{"compound": "Nb3Mo2C", "space_group": "#129", "system": "treated as non-magnetic", "method": "DFT (r2SCAN)", "volumetric mass density [g/cm3]": 8.97, "atomisation energy per atom [eV/atom]": 6.66, "DOS(E_F) [per eV per atom]": 0.516}